DFT results

At the DFT (PBE) level, WIrO<sub>4</sub> [P-42<sub>1</sub>m] shows a lattice parameter a of 4.639 angstrom, a lattice parameter c of 6.344 angstrom, a crystal density of 10.70 g/cm³ and a mean NN distance of 1.966 angstrom. According to CHGNet 0.3.0 (machine-learned potential), TaNbO<sub>5</sub> [C2/m] has an atomic volume of 14.3 Å³/atom. At the DFT (r2SCAN) level, GeBi4Te7 [P-3m1] shows a calculated band gap of 0.63 eV. Measurements on it find a band gap of 0.21 eV (electrical resistivity). According to optB88-vdW, spinel Sc<sub>2</sub>CdS<sub>4</sub> has a ΔE<sub>f</sub> of -1.85 eV atom⁻¹. According to PET-OMAD-S (machine-learned potential), Sc<sub>4</sub>C<sub>2</sub>TeSe [R3m] has a ΔE<sub>f</sub> of -0.54 eV atom⁻¹. According to DFT-LDA, LiBi [P4/mmm] (+2.4% uniaxial strain along [100]) has a calculated band gap of 0.00 eV. In the lab, unstrained LiBi (α, L1_0, P4/mmm) shows a band gap of 0 eV (a metal, no gap). At the RPBE level, ZnAl<sub>2</sub>ZrN<sub>4</sub> [Pm] (at 9 GPa) shows an electron band mass of 0.38 m0. At the DFT-LDA level, CdI2-type nickel(IV) oxide (+1.5% biaxial strain in the (0001) plane) shows an atomic volume of 9.4 Å³/atom. At the PBE+D4 level, Si2P2O [Cmc21] (+2% biaxial strain in the (001) plane) shows a reciprocal of the direction-averaged inverse hole effective mass of 0.745 m0, a strain energy per atom of 5.264 meV per atom and an average in-plane stress (σ<sub>xx</sub> + σ<sub>yy</sub>)/2 (tensile > 0) of 2.457 GPa. At the optB88-vdW level, Mg2Cu3O5 [Imm2] shows an atomic volume of 11.9 Å³/atom. At the revPBE level, a sheet of BiNbS2Se2 shows an E<sub>vac</sub> − E<sub>VBM</sub> of 5.68 eV. At the PBE+U level, Li<sub>2</sub>Ni<sub>3</sub>NbO<sub>8</sub> [P6<sub>3</sub>mc] shows a lattice parameter a of 5.870 angstrom and a lattice parameter c of 9.632 angstrom.